Computed values

Within WC, NbIr2Cu [P4/mmm] is found to have a near-Fermi-level density of states (DOS, window half-width ≈ 0.2 eV) of 0.249 states/eV per atom and an average vF of 5.041 10⁵ m/s.
Rh2Ge [P-62m] (on the lattice of Pd2Ge) was studied in rSCAN, where its near-Fermi-level density of states (DOS, window half-width ≈ 0.2 eV) equals 1.111 states/eV per atom.
Within DFT (LDA), LaScPt2Ge2 [P-3m1] is found to have a near-Fermi-level density of states (DOS, window half-width ≈ 0.2 eV) of 0.384 states/eV per atom.
BaSnZnSb2 [#36] (at 3 GPa) was studied in DFT-HSE06, where its near-Fermi-level density of states (DOS, window half-width ≈ 0.2 eV) equals 0.107 states/eV per atom.